Simulation summary

An Al–vacancy defect pair (Al_Mg–V_Mg) in magnesium oxide (lowest formation energy configuration for each q) was studied in HSE06 (remark: not checked against measurements), where its ΔV_rel (q = -1, EF = EV) equals -2.2 Å³, its charge-state -1 relaxation volume, Fermi level pinned to the conduction band edge equals -12.5 Å³, its lowest (most negative or least positive) strain derivative of the formation energy among defect orientations, (001) biaxial tension, charge state -1, Fermi level at the valence band maximum equals 26 meV/%, its biaxial strain coefficient of the defect formation energy ((001) plane, tensile positive), highest value over all orientations, charge state -1, Fermi energy at the valence-band edge equals 41 meV/%, its strain sensitivity of the defect formation energy under [110] uniaxial tensile stress, signed minimum over orientations (q = -1, Fermi level at VBM) equals 5 meV/% and its maximum strain derivative of the defect formation energy over orientations, uniaxial tension along [110], charge state -1, Fermi level at the VBM equals 34 meV/%.

La on Hf's site next to interstitial Li in monoclinic HfO2 in P21/c (in its lowest form at each charge) was studied in DD-r2SCAN (remark: not checked against measurements), where its ΔV_rel (q = +2, EF = EV) equals 13.5 Å³ and its charge-state +2 relaxation volume, Fermi level pinned to the conduction band edge equals 16.0 Å³.

A Pt-for-Si substitution in β-silicon carbide (lowest formation energy configuration for each q) was studied in HSE06 (remark: not checked against measurements), where its ΔV_rel (q = +1, EF = EV) equals 5.8 Å³, its charge-state +1 relaxation volume, Fermi level pinned to the conduction band edge equals 5.4 Å³, its lowest (most negative or least positive) strain derivative of the formation energy among defect orientations, (001) biaxial tension, charge state +1, Fermi level at the valence band maximum equals -148 meV/%, its biaxial strain coefficient of the defect formation energy ((001) plane, tensile positive), highest value over all orientations, charge state +1, Fermi energy at the valence-band edge equals -40 meV/%, its strain sensitivity of the defect formation energy under [110] uniaxial tensile stress, signed minimum over orientations (q = +1, Fermi level at VBM) equals -78 meV/% and its maximum strain derivative of the defect formation energy over orientations, uniaxial tension along [110], charge state +1, Fermi level at the VBM equals -21 meV/%.

Within DD-r2SCAN, Al on Hf's site next to W on Hf's site in HfZrO4 in Pc (an ordered alloy, in its lowest form at each charge) (remark: not checked against measurements) is found to have a ΔV_rel (q = -1, EF = EV) of -5.0 Å³ and a charge-state -1 relaxation volume, Fermi level pinned to the conduction band edge of -7.1 Å³.

A Hf–Zr defect pair (Hf_Si–Zr_Si) in alpha-quartz silica (lowest formation energy configuration for each q) was studied in HSE06 (remark: depends on the cell's size; not checked against measurements), where its ΔV_rel (q = +1, EF = EV) equals 19.4 Å³ and its charge-state +1 relaxation volume, Fermi level pinned to the conduction band edge equals 36.3 Å³.

La on Al's site next to a vacancy of O in alpha-Al2O3 in R-3c (in its lowest form at each charge) was studied in HSE06 (remark: not checked against measurements), where its relaxation volume in charge state 0 equals 14.3 Å³, its formation energy sensitivity to equibiaxial tensile strain in the (001) plane for the defect with charge 0, ∂E_form/∂ε equals -487 meV/%, its rate of change of the formation energy with uniaxial-stress tensile strain along [100], q = 0, lowest value over orientations equals -175 meV/% and its strain derivative of the defect formation energy for uniaxial stress along [100] (tensile strain positive), charge state 0, maximum over defect orientations equals -166 meV/%.

Ru on Ga's site in zinc-blende GaAs in F-43m (in its lowest form at each charge) was studied in r2SCAN, where its relaxation volume in charge state 0 equals -3.0 Å³, its minimum dE_f/dε over defect orientations for biaxial tensile strain in the (001) plane, charge state 0 equals -19 meV/%, its upper bound over defect orientations of the formation energy change per unit tensile biaxial strain in the (001) plane, defect charge 0 equals 32 meV/%, its rate of change of the formation energy with uniaxial-stress tensile strain along [110], q = 0, lowest value over orientations equals -42 meV/% and its strain derivative of the defect formation energy for uniaxial stress along [110] (tensile strain positive), charge state 0, maximum over defect orientations equals 24 meV/%.

A Si–Ti defect pair (Si_Hf–Ti_Hf) in tetragonal hafnium silicate in I4₁/amd, No. 141 (lowest formation energy configuration for each q) was studied in r2SCAN (remark: not checked against measurements), where its ΔV_rel (q = +1, EF = EV) equals -16.7 Å³ and its charge-state +1 relaxation volume, Fermi level pinned to the conduction band edge equals -12.7 Å³.

Within DD-r2SCAN, a Cl–Ga defect pair (Cl_O–Ga_Zr) in baddeleyite (zirconia) (lowest formation energy configuration for each q) (remark: not checked against measurements) is found to have a ΔV_rel (q = -2, EF = EV) of 9.3 Å³, a charge-state -2 relaxation volume, Fermi level pinned to the conduction band edge of 8.7 Å³, a slope of defect formation energy vs. (001) biaxial tensile strain, charge state -2, Fermi level at VBM of -144 meV/% and a rate of change of formation energy with axial tensile strain, stress applied along [100] only, charge -2, electron chemical potential at the valence band maximum of -70 meV/%.

Sc on Al's site next to Y on Al's site in wurtzite AlN in P63mc (in its lowest form at each charge) was studied in HSEsol (remark: not checked against measurements), where its relaxation volume in charge state 0 equals 18.6 Å³, its formation energy sensitivity to equibiaxial tensile strain in the (001) plane for the defect with charge 0, ∂E_form/∂ε equals -491 meV/%, its rate of change of the formation energy with uniaxial-stress tensile strain along [100], q = 0, lowest value over orientations equals -177 meV/% and its strain derivative of the defect formation energy for uniaxial stress along [100] (tensile strain positive), charge state 0, maximum over defect orientations equals -171 meV/%.

In on the P site in indium phosphide (lowest formation energy configuration for each q) was studied in r2SCAN, where its ΔV_rel (q = -1, EF = EV) equals 18.6 Å³, its charge-state -1 relaxation volume, Fermi level pinned to the conduction band edge equals 4.9 Å³, its slope of defect formation energy vs. (001) biaxial tensile strain, charge state -1, Fermi level at VBM equals -72 meV/%, its strain sensitivity of the defect formation energy under [110] uniaxial tensile stress, signed minimum over orientations (q = -1, Fermi level at VBM) equals -36 meV/% and its maximum strain derivative of the defect formation energy over orientations, uniaxial tension along [110], charge state -1, Fermi level at the VBM equals -36 meV/%.

A C–Ge defect pair (C_Si–Ge_Si) in beta-silicon nitride in P6₃/m, No. 176 (lowest formation energy configuration for each q) was studied in DD-r2SCAN (remark: not checked against measurements), where its relaxation volume in charge state 0 equals -7.1 Å³, its formation energy sensitivity to equibiaxial tensile strain in the (001) plane for the defect with charge 0, ∂E_form/∂ε equals 184 meV/%, its rate of change of the formation energy with uniaxial-stress tensile strain along [100], q = 0, lowest value over orientations equals 38 meV/% and its strain derivative of the defect formation energy for uniaxial stress along [100] (tensile strain positive), charge state 0, maximum over defect orientations equals 65 meV/%.